crystal  symmetry  system  functional  remark  result
elementary step Al(C2H5)3* → Al(C2H5)2* + C2H5* on NiAl(110) (Al/Ni termination) precovered with 0.6 N,N'-diisopropylacetamidinate per nm²  -  1.64 nm² cell, iPr-amd: N,N'-diisopropylacetamidinate  rev-vdW-DF2  this method missed its lab check on clean surfaces' barriers; the clean surface's cell may differ in width  ETS(covered) − ETS(clean), both relative to the gas phase -0.03 eV
alpha-Al2O3  R-3c  interstitial Ta, net spin 2 μB at charge +1 and 1 μB at charge 0  DD-r2SCAN  such barriers missed their lab check, and real ones can be far lower  electron capture barrier from Marcus theory (initial charge state +1) 0.01 eV
ScF3(100) at its fivefold site  -  reaction Sc(CF3COO)* + 2 F* → Sc vacancy + ScF2(CF3COO)(g) at a top Sc atom (originally bonded to 5 F), 1.62 nm² cell  RPBE//r2SCAN+rVV10  not checked against measurements; includes a rearrangement of the surface; the vacancy's form may be peculiar to r2SCAN+rVV10  desorption energy (E_des) of the etch product 4.62 eV
otherwise H-covered Si0.25Ge0.75(001)-2×1  -  band of the antisymmetric Si-B stretch of BH2 bonded to two Si (mixed with the motion of the slab's own bonds; one mode per cell) at the reacting site after the step B2H6(g) → BH3* + BH3(g) (at the two atoms of one dimer (bare Si and bare Si)), 2.5 nm² cell  r2SCAN+rVV10  the product may have lower forms  harmonic normal-mode frequency 407 cm⁻¹; ω_harm (D in place of H) 404 cm⁻¹
ruthenia  P42/mnm, No. 136  P_i migration  r2SCAN meta-GGA  not checked against measurements; run without spin, though r2SCAN would give the crystal moments; a lower path may have been missed  migration barrier for 3D diffusion without ZPE correction 1.78 eV; ZPE-corrected migration barrier for 3D diffusion 1.74 eV
(0001)-oriented wurtzite Al0.67Sc0.33N between short-circuited titanium-terminated TiN(111) electrodes  -  8 cation planes thick, ordered alloy with zigzag chains of the rarer cation, rock-salt TiN strained to fit the film, single domain, with Mg in place of all the outermost cations at its top interface, polarized away from the top interface  RPBE on r2SCAN+rVV10 geometries  the same calculation in HSE06 missed its lab check; the electrode is strained by up to 5.6%  φBn at the interface where P points from the electrode into the film 1.44 eV; electron SBH at the interface on the head side of the polarization vector 1.56 eV; EF − EV at the interface that the polarisation points away from 1.54 eV; hole barrier height for polarization directed toward the interface 1.42 eV
aqueous [Fe(C6H6NO6)(H2O)2] complex  -  octahedral, sextet, ligand bound by 1 amine N and 3 carboxyl O; ligand, in any protonation state: nitrilotriacetate  B3LYP-D4/C-PCM with 12 explicit outer waters  -  avg. d(Fe–O_carboxyl) 1.993 Å; mean iron–amine nitrogen bond length 2.268 Å; mean Fe–O(water) bond distance 2.026 Å; number of H-bonds donated by the solute to the outer waters 4; number of hydrogen bonds accepted from outer-sphere water molecules 5
zinc telluride  -  potassium dopant on a zinc site  HSE06 hybrid DFT  not checked against measurements  highest stable defect charge state 1 e; lower limit of the stable charge states -1 e
wolfram  Pm-3n, No. 223  A15 structure, in tension along [110], other stresses relaxed  r2SCAN meta-GGA  -  E_strain at tensile strain ε = 1% 1.6 meV atom⁻¹; E_strain at tensile strain ε = 2.5% 9.8 meV atom⁻¹; E_strain at tensile strain ε = 5% 37.3 meV atom⁻¹; E_strain at tensile strain ε = 7.5% 79.9 meV atom⁻¹; E_strain at tensile strain ε = 10% 135.6 meV atom⁻¹; E_strain at tensile strain ε = 12.5% 202.0 meV atom⁻¹
SiMe4 adsorbed on fluorinated bixbyite Y2O3(111), with 3.1 bridging F per nm²  -  coverage 0.52 per nm², intact  HSE06-D3//r2SCAN+rVV10  not checked against measurements  adsorbate binding energy Eb (more negative = stronger binding) -0.91 eV
non-crystalline In–Ga–Zn oxide with [In]:[Ga]:[Zn] = 2:1:3  -  O atom (bonded to 1 In, 1 Ga and 1 Zn; 3.33 Å from the defect) at an O vacancy holding one H (charge +1; as H on metal; the missing O was bonded to 2 In and 2 Zn; nearest metals Zn at 2.0 Å, In at 2.1 Å, In at 2.4 Å, Zn at 2.5 Å and Zn at 3.5 Å)  HSE06 on r2SCAN geometries  such values missed their lab check; a learned potential made the glass  ¹⁷O quadrupolar coupling constant C_Q 3.27 MHz
hafnium zirconate  Pc, No. 7  interstitial hydrogen atom complexed with a tantalum dopant on a hafnium site, net spin 1 μB at charge -1 and 0 μB at charge -2, in a metastable form at charge -2  DD-r2SCAN  a lower electronic state was found; such values missed their lab check  relaxation energy in charge state -1, from the equilibrium geometry of charge state -2 1.32 eV; electron–phonon coupling strength (Huang–Rhys factor) in charge state -1, from the geometry of charge state -2 57; effective phonon frequency ħΩ for charge state -1 in the -1/-2 configuration coordinate diagram 19 meV; relaxation energy in charge state -2, from the equilibrium geometry of charge state -1 1.13 eV; electron–phonon coupling strength (Huang–Rhys factor) in charge state -2, from the geometry of charge state -1 41; effective phonon frequency ħΩ for charge state -2 in the -1/-2 configuration coordinate diagram 22 meV
bare (110)-oriented RuAl surface  -  ordered monolayer of the phosphonic acid C18H39O3P (R-PO(OH)2 → RPO3H* + ½ H2, R = octadecyl), 3.19 molecules per nm², 2 per cell  rev-vdW-DF2  this kind of calculation missed its lab check; r2SCAN+rVV10's magnetism here may be an artefact  molecular layer thickness, taken as the vertical distance from the uncoated surface's top atom to the layer's top atom, H not counted 15.6 Å
non-crystalline In–Ga–Zn oxide with [In]:[Ga]:[Zn] = 2:3:1  -  O atom (bonded to 1 In and 2 Ga at 1.81 to 2.20 Å), defect-free, quenched sample 6  r2SCAN with semicore states  such values missed their lab check; a learned potential made the glass  ¹⁷O quadrupolar coupling constant C_Q -3.66 MHz
gaseous MoH2Cp(OH)(CO)2  -  -  ωB97X-D3(BJ)  -  dipole moment μ 3.41 D
a-GaZnO (Ga:Zn = 2:1)  -  O atom (neighbours Ga at 1.83 Å (which has 3 O), Ga at 1.98 Å (5 O), Ga at 2.07 Å (5 O); 2.87 Å from the defect) at an O vacancy (charge 0; the missing O was bonded to 2 Ga and 1 Zn; nearest metals Ga at 1.5 Å, Ga at 1.6 Å, Zn at 1.6 Å, Zn at 3.7 Å and Ga at 3.8 Å), 1 eV broadening, energy scale calibrated to ZnO's measured peak  LAK with a full core hole on r2SCAN geometries  not checked against measurements; a learned potential made the glass  peak absorption cross section at the oxygen K edge (1st peak out of 2) 0.76 Mb; maximum cross-section σ_max of O K-edge absorption peak 2 of 2 1.03 Mb
polar o-HfO2 with 6.25% of the cations replaced by Ba and 3.12% of the O sites left vacant as compensation  -  (111) film at +2% biaxial strain, one quasi-random Hf30Ba2O62 cell, uniform polarization reversal with oxygen crossing the cation planes, through Pbcm  r2SCAN+rVV10  -  volume per cation at the transition state 34.08 Å^3; theoretical electronic band gap (at the transition state) 3.99 eV
elementary step CH3CH2OH* + Br* ⟶ CH3CH2O* + HBr* on Br-precovered Mo(110) at 5.3 Br per nm²  -  1.12 nm² cell  rev-vdW-DF2  the layer rearranges into a higher form than its reference, and a lower one may exist  O-H separation at the saddle point for the dissociating bond 1.73 Å; d(H–Br) at the transition state for the incipient bond 1.50 Å; transition-state imaginary-mode wavenumber with immobile slab atoms, sign dropped 37 cm⁻¹; Bader charge on the adsorbate in the transition state (net) -0.61 e; ΔZPE‡ (forward) -0.15 eV
a-InGaO (In:Ga = 1:2)  -  O atom (bonded to 1 In and 2 Ga at 1.85 to 2.16 Å) (the higher in coupling of 2 such), defect-free, quenched sample 6  LAK on r2SCAN geometries  such values missed their lab check; a learned potential made the glass  ¹⁷O quadrupolar coupling constant C_Q 4.31 MHz
hydroxylated w-ZnO(0001) with a bridging OH coverage of 5.6 nm⁻²  -  O atom (bonded to C, and to Zn of the surface; accepting an H bond from O) of intact adsorbed CO, coverage 0.92 per nm²  PBEsol ΔSCF on r2SCAN+rVV10 geometries  not checked against measurements; the slab has an unscreened polarization field; a bond of the surface opens  O 1s binding energy shift relative to O bonded to C in gas-phase CO -8.19 eV
ferroelectric orthorhombic hafnium(IV) oxide  -  carbon dopant on an oxygen site complexed with a carbon dopant on an oxygen site, charge +1, spin 1/2, on the O site with 4 Hf at a mean 2.18 Å and the O site with 4 Hf at a mean 2.18 Å, about C1 symmetry  DD-PBE0 on HSE06 geometries  the electron may be partly the host's own  spin population summed over all C atoms 0.55 electrons; spin population summed over all Hf atoms 0.26 electrons; spin population summed over all O atoms 0.19 electrons
vapor-phase oxidative addition (OA) step RhH(CO)3 + PH3 → RhH2(PH2)(CO)3  -  -  CCSD(T)//ωB97X-D3(BJ)  the same calculation in ωB97M-V missed its lab check on activation energies; its basis overbinds saddles with such heavy atoms, so the barrier is probably too low  enthalpic barrier at 298 K from infinitely separated reactants along the singlet reaction path -1.1 kJ/mol
gaseous GaEt  -  name: ethylgallium  binary-encounter-Bethe (BEB) theory on G0W0 levels//ωB97X-D3(BJ)  not checked against measurements  peak position of the electron-impact ionization cross section 68 eV
MgSe4Zn3  P-43m, No. 215  indium dopant on a magnesium site, an ordered alloy, with the pure elements as reservoirs  rev-vdW-DF2 with HSE06 band edges  not checked against measurements  formation energy with the Fermi level at midgap 1.47 eV; equilibrium charge state for a mid-gap Fermi level 1 e